DFT results

Compound, Symmetry, Theory, Mean electron effective mass [electron masses]
Mg6SeTe5, No. 146, DFT-HSE06, 0.20